Calculated properties

* orthorhombic Am3UO7 [Cmcm, #63]: r2SCAN+U electron density of states mass 8.2 m_e, effective density of conduction states at 300 K 5.9e+20 per cm³, distance to the next conduction band of its spin 0.00 eV, distance to the conduction bottom of the other spin 1.15 eV, hole mass 4.4 m_e, hole density of states mass 2.7 m_e
* MgZn2P2 [P-3m1]: r²SCAN electron density of states mass 0.85 m_e, effective density of conduction states at 300 K 2e+19 per cm³, distance to the next conduction band 0.96 eV, hole mass 0.81 m_e, hole density of states mass 1.5 m_e, effective density of valence states at 300 K 4.7e+19 per cm³
* monoclinic C7H3ClN4 [P2_1/c, #14]: r2SCAN+rVV10 electron density of states mass 5.5 m_e, effective density of conduction states at 300 K 3.2e+20 per cm³, distance to the next conduction band 0.00 eV, hole mass 3.0 m_e, hole density of states mass 3.4 m_e, effective density of valence states at 300 K 1.5e+20 per cm³
* monoclinic PaNaK2Se4 [P2/m, #10]: r2SCAN+rVV10 electron density of states mass 14 m_e, effective density of conduction states at 300 K 1.4e+21 per cm³, distance to the next conduction band 0.02 eV, hole mass 2.4 m_e, hole density of states mass 3.4 m_e, effective density of valence states at 300 K 1.6e+20 per cm³
* triclinic C24H18N6O2 [P-1, #2]: r2SCAN+rVV10 electron density of states mass 4.0 m_e, effective density of conduction states at 300 K 2e+20 per cm³, distance to the next conduction band 1.48 eV, hole mass 3.7 m_e, hole density of states mass 3.5 m_e, effective density of valence states at 300 K 1.6e+20 per cm³
* SrIn2O4 [Fd-3m]: r²SCAN electron density of states mass 0.31 m_e, effective density of conduction states at 300 K 4.3e+18 per cm³, distance to the next conduction band 3.77 eV, hole mass 4.5 m_e, hole density of states mass 17 m_e, effective density of valence states at 300 K 1.7e+21 per cm³
* Ag2Nb4O11 [Cc]: r²SCAN electron density of states mass 3.0 m_e, effective density of conduction states at 300 K 1.3e+20 per cm³, distance to the next conduction band 0.04 eV, hole mass 8.7 m_e, hole density of states mass 10 m_e, effective density of valence states at 300 K 8.5e+20 per cm³
* tetragonal K2CsSbS4 [I-42m, #121]: r2SCAN+rVV10 electron density of states mass 1.3 m_e, effective density of conduction states at 300 K 3.6e+19 per cm³, distance to the next conduction band 1.73 eV, hole mass 4.5 m_e, hole density of states mass 5.9 m_e, effective density of valence states at 300 K 3.6e+20 per cm³
* orthorhombic MnLaCsTe3 [Cmcm, #63]: r2SCAN+rVV10 electron density of states mass 3.2 m_e, effective density of conduction states at 300 K 1.4e+20 per cm³, distance to the next conduction band of its spin 0.00 eV, hole mass 2.7 m_e, hole density of states mass 5.1 m_e, effective density of valence states at 300 K 2.9e+20 per cm³
* trigonal VBaLiCl6 [P312, #149]: r2SCAN+U+rVV10 electron density of states mass 3.6 m_e, effective density of conduction states at 300 K 1.7e+20 per cm³, distance to the next conduction band of its spin 1.49 eV, distance to the conduction bottom of the other spin 1.22 eV, hole mass 4.9 m_e, hole density of states mass 4.7 m_e
* La2HTe2F [P-6m2]: r²SCAN electron density of states mass 0.40 m_e, effective density of conduction states at 300 K 6.3e+18 per cm³, distance to the next conduction band 0.95 eV, hole mass 1.1 m_e, hole density of states mass 1.7 m_e, effective density of valence states at 300 K 5.8e+19 per cm³
* MgCdPu2O8 [Cmmm]: r²SCAN electron density of states mass 14 m_e, effective density of conduction states at 300 K 1.3e+21 per cm³, distance to the next conduction band of its spin 0.04 eV, hole mass 3.8 m_e, hole density of states mass 8.1 m_e, effective density of valence states at 300 K 5.8e+20 per cm³